Simulation summary

HSE06+D3(BJ) run on BiI2Br (P1, triclinic) finished: shear modulus (Hill average) = 7.45 GPa, Young's modulus (Hill average) = 19.04 GPa, highest zone-centre vibration of the computed cell = 155.5 cm⁻¹, energy of mixing from BiBr3 and BiI3 in the R-3 structure = 6.444 meV/atom, Poisson's ratio (Hill average) = 0.277
PET-OMAD-S (machine-learned potential) run on GaAl3Hf8S2 (P1, triclinic) (remark: doubtful: it relaxed to a cell whose proportions differ from the given one's by over 8%) finished: shear modulus (Hill average) = 57.21 GPa, Young's modulus (Hill average) = 147.9 GPa, highest zone-centre vibration of the computed cell = 423.4 cm⁻¹, energy of mixing from Hf4Ga2S and Hf4Al2S in the C2/m structure = 1.072 meV/atom, Poisson's ratio (Hill average) = 0.292, longitudinal speed of sound in a polycrystal = 4.324 km/s
PET-MAD-S 1.6 (machine-learned potential) run on Na2ZnPH (P21/m) finished: shear modulus (Hill average) = 23.69 GPa, Young's modulus (Hill average) = 58.06 GPa, Poisson's ratio (Hill average) = 0.226, longitudinal speed of sound in a polycrystal = 4.874 km/s, transverse speed of sound in a polycrystal = 2.902 km/s, elastic Debye temperature = 372.5 K
PET-OMAD-S (machine-learned potential) run on Zn5SSe2Te2 (I-4m2) finished: shear modulus (Hill average) = 27.12 GPa, Young's modulus (Hill average) = 70.42 GPa, elastic constant C11 = 101.4 GPa, elastic constant C12 = 27.90 GPa, elastic constant C13 = 46.43 GPa, elastic constant C33 = 80.18 GPa